Simulation summary

bare TiN(100) surface, reaction RuCp2 → C10H9Ru* + H* (by C-H scission, on the surface's metal atoms; RuCp2 = bis(cyclopentadienyl)ruthenium) at a full inhibitor layer of bis(dimethylamino)dimethylsilane (bound by SiMe2(NMe2)2 → SiC4H12N* + C2H6N*; 1.1 per nm²), 1.78 nm² of surface per supercell; rev-vdW-DF2//r²SCAN+rVV10 (remark: not checked against measurements); transition-state energy (relative to the separated reactants) 1.42 eV; shift of the transition-state energy by the inhibitor (inhibited less uninhibited surface, each at its best site) 0.59 eV; reaction energy (from the separated reactants to the adsorbed products) 0.56 eV
clean Ru(0001) surface, reaction Ru(tmm)(CO)3 → Ru(tmm)(CO)2* + CO* (Ru(tmm)(CO)3 = tricarbonyl(trimethylenemethane)ruthenium) at a full inhibitor layer of thiophene (bound by thiophene → C4H4S*; 2.5 per nm²), less one molecule per cell,, 1.57 nm² of surface per supercell; rev-vdW-DF2//r²SCAN+rVV10 (remark: not checked against measurements; from a constrained structure, not a true saddle; the inhibitors move aside, over an unknown barrier; the top may be a constrained point on the way into the layer); transition-state energy (relative to the separated reactants) -0.04 eV; shift of the transition-state energy by the inhibitor (inhibited less uninhibited surface, each at its best site) 3.30 eV
amorphous Si3N4 film surface with NH2 and NH site densities of 4.3 and 4.3 nm⁻², respectively, reaction Mo(CO)6 → MoC6O6(NH2)* (in which the surface's Si-N bond parts, with what it took from the surface in brackets) at a full inhibitor layer of 2,2,6,6-tetramethyl-3,5-heptanedione (enol) (bound by Hthd + NH2* → C11H19O2* + NH3; 1.7 per nm²), less one molecule per cell,, 1.16 nm² of surface per supercell; optB88-vdW//r²SCAN+rVV10 (remark: not checked against measurements; its edge-sharing tetrahedra may be unusually reactive; one patch of a glass that a learned potential made; the reference layer relaxed to a lower form; the slab has a lower form); transition-state energy (relative to the separated reactants) 0.73 eV; activation barrier (from the adsorbed state) 1.57 eV; shift of the transition-state energy by the inhibitor (inhibited less uninhibited surface, each at its best site) -0.18 eV; reaction energy (from the separated reactants to the adsorbed products) -0.65 eV
ZrSiO4 with an amorphous structure, reaction Si-O + H2O → Si-OH + H-O of one molecule with one Si-O bond, one typical bond, r(Si–O) = 1.67 Å, CN(attacked Si) = 4 O, CN(leaving O) = 1 Si + 2 Zr, θ at O = 126°, 129° relative to the bond; rev-vdW-DF2 on r²SCAN+rVV10 geometries (remark: barely checked against measurements; a learned potential made the glass; other bonds change too; probably about 0.2 eV too low, to judge by coupled cluster on molecules; the search is unsure in glasses with a metal; the attacked bond doesn't fully break); transition-state energy (relative to the free gas and the empty glass) 1.22 eV
amorphous Al2O3 with 7.2 OH per nm², reaction O-H* + MoO2Cl2 → O-MoO2Cl* + HCl at a full inhibitor layer of trichloro(propyl)silane (bound by Si(nPr)Cl3 + H* → SiC3H7Cl2* + HCl; 2.7 per nm²), less one molecule per cell,, 1.11 nm² cell; rev-vdW-DF2//r²SCAN+rVV10 (remark: not checked against measurements; a higher saddle may lie on the way; one patch of a glass that a learned potential made; the slab has a lower form); transition-state energy (relative to the separated reactants) -0.23 eV; activation barrier (from the adsorbed state) 0.69 eV
amorphous TiO2 with 4.1 OH per nm², reaction [C2H3O2]* + Ru(tmm)(CO)3 → [C2H3O2]Ru(tmm)(CO)2* + CO (Ru(tmm)(CO)3 = tricarbonyl(trimethylenemethane)ruthenium) at a full inhibitor layer of acetic acid (bound by AcOH + OH* → C2H3O2* + H2O; 4.1 per nm²), less one molecule per cell,, 1.46 nm² cell; HSE06-D3(BJ)//r²SCAN+rVV10 (remark: not checked against measurements; an unconfirmed saddle; one patch of a glass that a learned potential made); transition-state energy (relative to the separated reactants) 1.16 eV; activation barrier (from the adsorbed state) 2.09 eV
amorphous SiO2 surface with an OH density of 4.1 nm⁻², reaction [C2H3O2]* + Hf(NMe2)4 → NMe2* + [C2H3O2]Hf(NMe2)3 (Hf(NMe2)4 = tetrakis(dimethylamido)hafnium) at a full inhibitor layer of acetic acid (bound by AcOH + OH* → C2H3O2* + H2O; 3.4 per nm²), less one molecule per cell,, 1.45 nm² of surface per supercell; ωB97M-V//r²SCAN+rVV10 (remark: not checked against measurements; an unconfirmed saddle; one patch of a glass that a learned potential made; the slab has a lower form); transition-state energy (relative to the separated reactants) -0.84 eV; activation barrier (from the adsorbed state) 0.24 eV
bare Co(0001), reaction Ru(tmm)(CO)3 → Ru(tmm)(CO)2* + CO* (Ru(tmm)(CO)3 = tricarbonyl(trimethylenemethane)ruthenium) at a full inhibitor layer of butanethiol (bound by BuSH → C4H9S* + ½ H2; 6.1 per nm²), 1.47 nm² cell; optB88-vdW//r²SCAN+rVV10 (remark: not checked against measurements; other bonds change too; the inhibitors move aside, over an unknown barrier; the top may be a constrained point on the way into the layer); transition-state energy (relative to the separated reactants) 6.82 eV; shift of the transition-state energy by the inhibitor (inhibited less uninhibited surface, each at its best site) 9.04 eV
clean Mo(110) surface, reaction AlMe2(OiPr) → AlMe(OiPr)* + Me* (AlMe2(OiPr) = isopropoxodimethylaluminium), 1.12 nm² of surface per supercell; RPBE//r²SCAN+rVV10 (remark: r2SCAN+rVV10 missed its lab check on barriers; a higher saddle may lie on the way); transition-state energy (relative to the separated reactants) -0.89 eV; largest barrier from a minimum on the path itself 0.05 eV
amorphous WO3 with 4.1 OH/nm² (model of the native oxide on W), reaction MoCl5 → MoCl4* + Cl* at a full inhibitor layer of butylphosphonic acid (bound by BuPO3H2 + OH* → PC4H10O3* + H2O; 1.4 per nm²), less one molecule per cell,, 1.46 nm² of surface per supercell; rev-vdW-DF2//r²SCAN+rVV10 (remark: not checked against measurements; an unconfirmed saddle; one patch of a glass that a learned potential made); transition-state energy (relative to the separated reactants) -0.77 eV; activation barrier (from the adsorbed state) 0.02 eV; shift of the transition-state energy by the inhibitor (inhibited less uninhibited surface, each at its best site) -0.22 eV
amorphous MgAl2O4, reaction Al-O + H2O → Al-OH + H-O of one molecule with one Al-O bond, at one 1.84 Å bond picked for a low transition state, with the attacked Al bonded to 5 O, and the leaving O to 2 Al and 1 Mg at angles of 94° and 141° to the bond; rev-vdW-DF2 on r²SCAN+rVV10 geometries (remark: barely checked against measurements; a learned potential made the glass; other bonds change too; probably about 0.2 eV too low, to judge by coupled cluster on molecules; the search is unsure in glasses with a metal; leaves out any barrier to the bond's final parting); transition-state energy (relative to the free gas and the empty glass) 0.00 eV
hydrogenated amorphous silicon carbonitride (a-SiCN:H, 39 at.% H, Si36N22C28H54 cell), reaction Si-N + CH3OH → Si-OCH3 + H-N of one molecule with one Si-N bond, one reaction site chosen for its low-lying saddle point, scissile bond 1.75 Å, target Si with a first shell of 1 H and 3 N, leaving N shared by 3 Si at 113° and 122° to the scissile bond; r²SCAN+rVV10 (remark: barely checked against measurements; the glass is a bond-switching model; probably about 0.2 eV too low, to judge by coupled cluster on molecules; the highest of 2 saddles); transition-state energy (relative to the free gas and the empty glass) 0.36 eV; activation barrier (from the molecule's lowest state beside the bond) 0.95 eV
Si52N56H16 supercell representing Si-rich amorphous SiN:H with 13 at% H, reaction Si-N + NH3 → Si-NH2 + H-N of one molecule with one Si-N bond, mean from a sample of 3 typical bonds; r²SCAN+rVV10 (remark: barely checked against measurements; the glass is a bond-switching model; probably about 0.2 eV too low, to judge by coupled cluster on molecules; many such bonds gave no path; at some sites the attacked bond doesn't fully break; at some sites it includes a lasting rearrangement of the glass; at some sites a higher saddle may lie on the way); transition-state energy (relative to the free gas and the empty glass) 2.51 eV
clean W(110) surface, reaction HfCp(NMe2)3 → Hf(C5H5)(NMe2)2* + NMe2* (HfCp(NMe2)3 = (cyclopentadienyl)tris(dimethylamido)hafnium) at a full inhibitor layer of butylamine (bound by BuNH2 → C4H10N* + ½ H2; 6.1 per nm²), less one molecule per cell,, 1.48 nm² of surface per supercell; optB88-vdW//r²SCAN+rVV10 (remark: not checked against measurements; from a constrained structure, not a true saddle); transition-state energy (relative to the separated reactants) 6.64 eV; activation barrier (from the adsorbed state) 7.59 eV; shift of the transition-state energy by the inhibitor (inhibited less uninhibited surface, each at its best site) 8.87 eV
amorphous HfO2 with 6.7 OH per nm², reaction Hf(NMe2)4 → HfC8H24N4(H)* (in which the surface's O-H bond parts, with what it took from the surface in brackets; Hf(NMe2)4 = tetrakis(dimethylamido)hafnium) at a full inhibitor layer of trimethoxy(propyl)silane (bound by Si(nPr)(OMe)3 + H* → SiC5H13O2* + CH4O; 2.5 per nm²), less one molecule per cell,, 1.19 nm² cell; ωB97M-V//r²SCAN+rVV10 (remark: not checked against measurements; one patch of a glass that a learned potential made); transition-state energy (relative to the separated reactants) -0.64 eV; activation barrier (from the adsorbed state) 0.41 eV; shift of the transition-state energy by the inhibitor (inhibited less uninhibited surface, each at its best site) 2.00 eV; reaction energy (from the separated reactants to the adsorbed products) -1.14 eV
amorphous HfSiO4, reaction Si-O + H2O → Si-OH + H-O of one molecule with one Si-O bond, mean over 3 typical bonds; r²SCAN on r²SCAN+rVV10 geometries (remark: barely checked against measurements; a learned potential made the glass; probably about 0.2 eV too low, to judge by coupled cluster on molecules; the search is unsure in glasses with a metal; at some sites the attacked bond doesn't fully break); transition-state energy (relative to the free gas and the empty glass) 1.55 eV
amorphous Ta2O5 surface with an OH density of 4.7 nm⁻², reaction O-H* + HfCl4 → O-HfCl3* + HCl at a full inhibitor layer of bis(dimethylamino)dimethylsilane (bound by SiMe2(NMe2)2 + H* → SiC4H12N* + C2H7N; 3.1 per nm²), less one molecule per cell,, 1.27 nm² of surface per supercell; ωB97M-V//r²SCAN+rVV10 (remark: not checked against measurements; one patch of a glass that a learned potential made; other bonds change too; the slab has a lower form); transition-state energy (relative to the separated reactants) -0.36 eV; shift of the transition-state energy by the inhibitor (inhibited less uninhibited surface, each at its best site) 1.01 eV; reaction energy (from the separated reactants to the separated products) -0.33 eV
amorphous Si4O5N2, reaction Si-O + NH3 → Si-NH2 + H-O of one molecule with one Si-O bond, at one 1.61 Å bond picked as typical, with the attacked Si bonded to 3 O and 1 N, and the leaving O to 2 Si at an angle of 149° to the bond; r²SCAN on r²SCAN+rVV10 geometries (remark: barely checked against measurements; a learned potential made the glass; probably about 0.2 eV too low, to judge by coupled cluster on molecules); transition-state energy (relative to the free gas and the empty glass) 2.97 eV; activation barrier (from the molecule's lowest state beside the bond) 2.43 eV
Co native oxide surface model: wurtzite CoO(0001), 5.7 OH/nm², all bridging, reaction [C5H7O2]* + Ru(tmm)(CO)3 → [C5H7O2]Ru(tmm)(CO)2* + CO (Ru(tmm)(CO)3 = tricarbonyl(trimethylenemethane)ruthenium) at a full inhibitor layer of acetylacetone (enol) (bound by Hacac + OH* → C5H7O2* + H2O; 2.8 per nm²), 1.40 nm² of surface per supercell; rev-vdW-DF2//r²SCAN+rVV10 (remark: not checked against measurements; from a constrained structure, not a true saddle; other bonds change too; this method nearly closes the oxide's gap); transition-state energy (relative to the separated reactants) 4.20 eV; activation barrier (from the adsorbed state) 4.71 eV
amorphous organosilicate dielectric (SiCOH) with a CH2 bridge fraction of 0.25 (model composition Si32C16O48H32), reaction Si-C + NH3 → Si-NH2 + H-C of one molecule with one Si-C bond, at one 1.88 Å Si–C linkage selected for a low-energy saddle point, target Si bonded to 1 O and 3 C, leaving C to 2 H and 2 Si, with Si–C–X angles of 103°, 112° and 120°; rev-vdW-DF2 on r²SCAN+rVV10 geometries (remark: barely checked against measurements; the glass is a bond-switching model; probably about 0.2 eV too low, to judge by coupled cluster on molecules); transition-state energy (relative to the free gas and the empty glass) 1.51 eV; activation barrier (from the molecule's lowest state beside the bond) 0.73 eV
ZrO₂ in the amorphous state, reaction Zr-O + H2O → Zr-OH + H-O of one molecule with one Zr-O bond, breaking one 1.99 Å bond, chosen for its low saddle-point energy, between an attacked Zr with 6 O ligands and a leaving O linking 2 Zr at an angle of 119°; PBE0-D3(BJ) on r²SCAN+rVV10 geometries (remark: barely checked against measurements; a learned potential made the glass; other bonds change too; probably about 0.2 eV too low, to judge by coupled cluster on molecules; the search is unsure in glasses with a metal; the attacked bond doesn't fully break); transition-state energy (relative to the free gas and the empty glass) -0.24 eV; activation barrier (from the molecule's lowest state beside the bond) 0.13 eV
clean Cu(111) surface, reaction RuCp2 → C10H9Ru* + H* (by C-H scission; RuCp2 = bis(cyclopentadienyl)ruthenium) at a full inhibitor layer of acetylacetone (enol) (bound by Hacac → C5H7O2* + ½ H2; 2.7 per nm²), less one molecule per cell,, 1.48 nm² of surface per supercell; rev-vdW-DF2//r²SCAN+rVV10 (remark: not checked against measurements; the inhibitors move aside, over an unknown barrier); transition-state energy (relative to the separated reactants) 0.64 eV; activation barrier (from the adsorbed state) 1.48 eV; shift of the transition-state energy by the inhibitor (inhibited less uninhibited surface, each at its best site) 0.17 eV; reaction energy (from the separated reactants to the adsorbed products) -0.20 eV